Calculated properties

Within r2SCAN, an O atom (bonded to 2 In and 2 Zn; 3.85 Å from the defect) at interstitial H (charge +1; as a hydroxyl; nearest metals Ga at 2.4 Å, In at 2.7 Å, Ga at 3.3 Å, Zn at 3.5 Å and Ga at 3.7 Å) in reduced-density amorphous InGaZnO4 (ρ = 4.75 g cm⁻³) (remark: not checked against measurements; a learned potential made the glass; without the cell's charged background, about 0.2 eV higher per unit of positive charge; with the core hole its sign may differ) is found to have an initial-state O 1s binding energy relative to the average for oxygen in the defect-free film of 0.27 eV and an initial-state contribution to the O 1s binding energy shift, referenced to the same atom with no defect present of 0.02 eV.